{"compound": "elementary step Ti(C₆H₆)₂* + * → Ti(C₆H₆)* + C₆H₆* on Al-terminated Al₃Ti(110)", "method": "harmonic transition-state theory on rev-vdW-DF2", "remark": "this method missed its lab check on barriers; DFT didn't follow the whole path", "log10 kf(200 °C) in s⁻¹": 3.1, "log10 kf(300 °C) in s⁻¹": 4.9, "log10 kf(400 °C) in s⁻¹": 6.2, "base-10 logarithm of the per-site reverse rate constant in s⁻¹ at 300 °C and unit coverages": -6.2, "log10 of the reactive sticking probability at 300 °C": -5.6}